Calculated properties

| Formula | Symmetry | Case | Functional | Remark | Result |
|---|---|---|---|---|---|
| rhombohedral C$_{5}$Ge$_{3}$Si$_{6}$ | #160 | at 3 GPa | GFN1-xTB (tight binding) | doubtful: it relaxed to a cell whose proportions differ from the given one's by over 8% | electronic density of states near the Fermi level (within about 0.4 eV) 0.296 states/eV per atom |
| trigonal Co$_{2}$Ge$_{3}$Ir$_{5}$Si | #156 | - | v2-sregTM | - | electronic density of states near the Fermi level (within about 0.4 eV) 0.679 states/eV per atom |
| tetragonal AuMn$_{3}$N | #115 | -3% biaxial strain in the (110) plane | r²SCAN | - | electronic density of states near the Fermi level (within about 0.4 eV) 0.429 states/eV per atom; max. atomic spin moment m$_{s}$ 3.761 μB; E(ε) − E(0) 20.02 meV per atom; average of the two in-plane principal stresses (tension taken as positive) -8.260 GPa |
| InPtSi | Pnma | - | r²SCAN | - | electronic density of states near the Fermi level (within about 0.4 eV) 0.287 states/eV per atom |
| monoclinic AuSb$_{3}$Sn$_{2}$ | #8 | Cm order | r²SCAN | - | electronic density of states near the Fermi level (within about 0.4 eV) 0.254 states/eV per atom; E − E(Cc ordering) 16.75 meV per atom |
| triclinic BiCoGaInLa | #2 | Pmmm order | GGA-PBEsol | - | electronic density of states near the Fermi level (within about 0.4 eV) 0.614 states/eV per atom |
| trigonal C$_{4}$Nb$_{6}$TaW | #156 | - | MS0 | - | electronic density of states near the Fermi level (within about 0.4 eV) 0.388 states/eV per atom |
| C12H8Br2AuN4 | P-1 | - | HSE06+D3(BJ) | doubtful: a missing or small moment may come from starting with too little spin, or none | electronic density of states near the Fermi level (within about 0.4 eV) 0.104 states/eV per atom |
| rhombohedral Al$_{3}$Au$_{2}$In$_{2}$Sb$_{7}$ | #160 | on the lattice of In2Ga2Al3Sb7 | r²SCAN | - | electronic density of states near the Fermi level (within about 0.4 eV) 0.275 states/eV per atom |
| orthorhombic AsFNbO$_{7}$Ta | #38 | on the lattice of TaNbSbO7F | AM05 | - | electronic density of states near the Fermi level (within about 0.4 eV) 0.216 states/eV per atom |
| orthorhombic As$_{2}$IrMnSr | #22 | -0.8% uniaxial strain along [001] | optPBE-vdW | - | electronic density of states near the Fermi level (within about 0.4 eV) 0.541 states/eV per atom; max. atomic spin moment m$_{s}$ 2.682 μB; E(ε) − E(0) 0.222 meV per atom; axial stress under uniaxial loading (tensile positive) -0.320 GPa |
| tetragonal GeInPu$_{2}$ | #123 | - | PBEsol+SOC | not the ground state | electronic density of states near the Fermi level (within about 0.4 eV) 2.183 states/eV per atom; max. atomic spin moment m$_{s}$ 4.978 μB; maximum magnitude of the site-projected orbital moment 2.045 μB |